First-principles data

When the mean line of the regular Ga atoms inside the amorphous InGa3Zn2O8 in a stack of amorphous HfO2 film on amorphous InGa3Zn2O8 is calculated with PBEsol ΔSCF on HSE06 geometries (remark: one small model of the interface), the Ga 2p ΔBE, solid (vs. amorphous InGa3Zn2O8 VBM) minus GaCl3 gas (vs. vacuum level) is -10.03 eV. When the mean line of the regular Ga atoms inside the GaN in a stack of GaN(0001) with an overlayer of HfO2 is calculated with r²SCAN ΔSCF on HSE06 geometries (remark: one small model of the interface), the ΔEB(Ga 2p) relative to GaCl3(g) (solid from E_VBM of GaN, gas from E_vac) is -10.54 eV. When the mean line of the regular Ga atoms inside the In0.5Ga0.5As in a stack of In0.5Ga0.5As(110) with an overlayer of Al2O3 is calculated with r²SCAN ΔSCF on HSE06 geometries (remark: one small model of the interface; the alloy is an ordered stand-in), the ΔEB(Ga 2p) relative to GaCl3(g) (solid from E_VBM of In0.5Ga0.5As, gas from E_vac) is -9.32 eV. When the mean line of the regular Ga atoms inside the amorphous InGa3Zn2O8 in a stack of amorphous Al2O3 on amorphous InGa3Zn2O8 is calculated with HSE06 ΔSCF (remark: one small model of the interface), the Ga 2p ΔBE, solid (vs. amorphous InGa3Zn2O8 VBM) minus GaCl3 gas (vs. vacuum level) is -11.05 eV. We ran HSE06 ΔSCF on the mean line of the regular Ga atoms inside the amorphous InGaZnO4 in a stack of amorphous Al2O3 film on amorphous InGaZnO4 (remark: one small model of the interface) and found that its Ga 2p ΔBE, solid (vs. amorphous InGaZnO4 VBM) minus GaCl3 gas (vs. vacuum level) is -11.14 eV. We ran HSE06 ΔSCF on the mean line of the regular Ga atoms inside the GaN in a stack of commensurately strained Al0.25Ga0.75N on (0001) GaN (remark: one small model of the interface; the alloy is an ordered stand-in) and found that its ΔEB(Ga 2p) relative to GaCl3(g) (solid from E_VBM of GaN, gas from E_vac) is -11.14 eV. We ran PBEsol ΔSCF on HSE06 geometries on the mean line of the regular Ga atoms inside the GaAs in a stack of GaAs(110) with an overlayer of HfO2 (remark: one small model of the interface) and found that its ΔEB(Ga 2p) relative to GaCl3(g) (solid from E_VBM of GaAs, gas from E_vac) is -9.11 eV. We ran HSE06 ΔSCF on the mean line of the regular Ga atoms inside the β-Ga2O3 in a stack of amorphous Al2O3 on (-201) β-Ga2O3 (remark: one small model of the interface; the glass has partly ordered) and found that its difference of the Ga 2p binding energy from that of gaseous GaCl3 (the solid's counted from the valence band maximum of β-Ga2O3, and the gas's from the vacuum level) is -11.45 eV.